DFT results

At the r2SCAN level, TlSbF6 (R-3m) (+4.5% shear strain between [1-100] and [11-20]) shows a minimum optical phonon frequency ω_min at the Γ point (imaginary modes negative) of -46.15 cm⁻¹, a mean electronic dielectric constant ε∞ of 2.369 and a long-wavelength index of refraction (isotropic average) of 1.539. According to r2SCAN, SrCa2As2 (P-3m1) (-2.4% biaxial strain in the (0001) plane) has an elastic strain energy of 9.034 meV atom⁻¹ and a mean in-plane stress σ∥ (positive = tensile) of -2.026 GPa. At the PET-OMat-S (machine-learned potential) level, W5Mo (P4/mmm) shows an E_form of 0.00 eV/atom. According to r2SCAN, Sc2ZrAl6 (P6/mmm) has a density of states within about 0.2 eV of the Fermi energy of 0.318 states/eV per atom.